With r²SCAN-D4//ωB97X-D3(BJ), we obtain for the gas-phase dissociation Ge(O)Me → GeMe + O (remark: not checked against measurements) a bond cleavage energy at 0 K of 4.88 eV. With r²SCAN-D4//ωB97X-D3(BJ), we obtain for the reaction BeBr2(g) → BeBr(g) + Br(g) (remark: not checked against measurements) a bond cleavage energy at 0 K of 4.74 eV. Calculations on GeH(NH2)(g) dissociating to GeH(g) and NH2(g) with r²SCAN-D4//ωB97X-D3(BJ) (remark: not checked against measurements) yield a bond cleavage energy at 0 K of 3.66 eV. Calculations on the gas-phase dissociation MoCp(allyl)(CO)2 → MoCp(CO)2 + allyl with B2GP-PLYP-D3(BJ)//ωB97X-D3(BJ) (remark: not checked against measurements) yield a bond cleavage energy at 0 K of 3.69 eV. With r²SCAN-D4//ωB97X-D3(BJ), we obtain for the gas-phase dissociation SnH2Ph → SnHPh + H (remark: not checked against measurements) a bond cleavage energy at 0 K of 2.02 eV. With r²SCAN-D4//ωB97X-D3(BJ), we obtain for the gas-phase dissociation Zr(MeCp)2 → Zr(MeCp) + MeCp (remark: not checked against measurements; a ground state's spin is unsure) a bond cleavage energy at 0 K of 4.51 eV. Calculations on the reaction CrO2Cl(g) → CrOCl(g) + O(g) with PBE0-D3(BJ)//ωB97X-D3(BJ) (remark: not checked against measurements) yield a bond cleavage energy at 0 K of 4.21 eV. Calculations on the reaction LaCl3(g) → LaCl2(g) + Cl(g) with ωB97M-V//ωB97X-D3(BJ) (remark: not checked against measurements) yield a bond cleavage energy at 0 K of 5.39 eV. Calculations on the gas-phase dissociation BCl3(NCMe) → BCl3 + MeCN (NCMe: acetonitrile) with B2GP-PLYP-D3(BJ)//ωB97X-D3(BJ) (remark: not checked against measurements) yield a bond cleavage energy at 0 K of 0.33 eV. Calculations on the reaction OsI3(g) → OsI2(g) + I(g) with ωB97M-V//ωB97X-D3(BJ) (remark: not checked against measurements) yield a bond cleavage energy at 0 K of 1.79 eV. Calculations on BCl3(AsH3)(g) dissociating to BCl3(g) and AsH3(g) with CCSD(T)//ωB97X-D3(BJ) (remark: not checked against measurements) yield a bond cleavage energy at 0 K of -0.06 eV. Calculations on the gas-phase dissociation PhCOOH → C7H5O2 (SMILES [O]C(=O)c1ccccc1) + H (parent molecule: benzoic acid) with ωB97M-V//ωB97X-D3(BJ) (remark: not checked against measurements) yield a bond cleavage energy at 0 K of 4.69 eV.